Computed values

* ZrCo$_3$ (Pm$\bar{3}$m), in the unit cell of ZrIr$_3$: r2SCAN density of states within about 0.2 eV of the Fermi level 0.625 states/eV per atom, mean Fermi velocity 2.382 10⁵ m/s, spin polarisation near the Fermi level -57.21 %, elastic constant C11 -11.46 GPa, elastic constant C12 37.44 GPa, elastic constant C44 32.18 GPa